Computed values

Tl2MnAcCl8 in P-1, triclinic by r²SCAN+U+rVV10 -> distance between the nearest manganese and chlorine atoms 2.23 Å, distance between the nearest actinium and chlorine atoms 2.90 Å, distance between the nearest thallium and chlorine atoms 3.04 Å
Ca3Zn2Ge3 in Cmcm, orthorhombic by r2SCAN -> dNN(Ge–Ge) 2.58 Å, distance between the nearest zinc and germanium atoms 2.58 Å, distance between the nearest calcium and germanium atoms 3.07 Å, distance between the nearest calcium and zinc atoms 3.08 Å
UBr2F in R3m by r²SCAN+rVV10 -> distance between the nearest uranium and fluorine atoms 2.41 Å, distance between the nearest uranium and bromine atoms 3.10 Å
IrPt2Sb6 in P-31m, trigonal by r2SCAN -> distance between the nearest platinum and antimony atoms 2.65 Å, distance between the nearest iridium and antimony atoms 2.68 Å
ZrTi2Pd4P4 in Pm, monoclinic by r2SCAN -> distance between the nearest palladium and phosphorus atoms 2.35 Å, distance between the nearest titanium and phosphorus atoms 2.45 Å, distance between the nearest zirconium and phosphorus atoms 2.62 Å
La5Rh3In2 in I2_13, cubic by r2SCAN -> distance between the nearest rhodium and indium atoms 2.84 Å, distance between the nearest lanthanum and rhodium atoms 2.86 Å
Cs2Hg(CO3)2 in C2/m by r2SCAN -> distance between the nearest carbon and oxygen atoms 1.26 Å, distance between the nearest mercury and oxygen atoms 2.28 Å, distance between the nearest cesium and oxygen atoms 3.00 Å
C12H13N3O4 in Cc, monoclinic by r²SCAN+rVV10 -> dNN(C–C) 1.36 Å
La4CuTe3 in P2/c, monoclinic by r²SCAN+rVV10 -> distance between the nearest lanthanum and copper atoms 2.99 Å, distance between the nearest lanthanum and tellurium atoms 3.18 Å
Mg4PdAu3 in R-3m by r2SCAN -> distance between the nearest magnesium and gold atoms 2.74 Å, distance between the nearest magnesium and palladium atoms 2.80 Å
UPuCl6 in R-3, rhombohedral by r²SCAN+U -> distance between the nearest plutonium and chlorine atoms 2.74 Å, distance between the nearest uranium and chlorine atoms 2.77 Å
KPbCoCl5 in C2/c by r²SCAN+U+rVV10 -> distance between the nearest cobalt and chlorine atoms 2.27 Å, distance between the nearest lead and chlorine atoms 2.77 Å, distance between the nearest potassium and chlorine atoms 3.01 Å
La2MnIr3As4 in P-4m2, tetragonal by r2SCAN -> distance between the nearest iridium and arsenic atoms 2.46 Å, distance between the nearest manganese and arsenic atoms 2.58 Å, distance between the nearest lanthanum and arsenic atoms 3.27 Å
Ba6Pd5O15 in C2, monoclinic by r2SCAN -> distance between the nearest palladium and oxygen atoms 1.95 Å, distance between the nearest barium and oxygen atoms 2.54 Å
C6H4CsNO3 in P2_1/c, monoclinic by r²SCAN+rVV10 -> distance between the nearest nitrogen and hydrogen atoms 1.03 Å, distance between the nearest carbon and hydrogen atoms 1.08 Å, distance between the nearest carbon and oxygen atoms 1.25 Å, distance between the nearest carbon and nitrogen atoms 1.36 Å, distance between the nearest cesium and oxygen atoms 2.90 Å
Li2Pb(OH)6 in P2_1/c, monoclinic by r2SCAN -> distance between the nearest oxygen and hydrogen atoms 0.97 Å, distance between the nearest lithium and oxygen atoms 1.92 Å, distance between the nearest lead and oxygen atoms 2.16 Å